Sn(NMe2)4 adsorbed on chlorinated monoclinic HfO2(-111), with 2.3 terminal Cl and 6.9 bridging Cl per nm², intact molecule, surface coverage 0.76 nm^-2 / rev-vdW-DF2//r2SCAN+rVV10 (remark: not checked against measurements) / E_slab+ads − E_slab − E_ads,free: -0.61 eV